Computed values

According to hybrid DFT (HSE06), a substitutional W impurity at the Hf site complexed with a vacant Hf site in ordered Hf0.5Zr0.5O2 [#7] (polar orthorhombic phase, Hf and Zr in alternate (001) planes, charge -3, spin 1/2, about C1 symmetry, nucleus: W with 7 O at 1.82 to 2.32 Å, part of the defect and with the most spin) (remark: transition-metal guests' couplings missed their lab check; much of the isotropic part may be the PAW potential's error; the PAW potential made test molecules' isotropic parts too large; the orbital term is left out, and may be large; the isotropic part lacks core polarization; in a test radical the isotropic part was over 25% off the all-electron value) has an isotropic ¹⁸³W hyperfine coupling a of -179 MHz.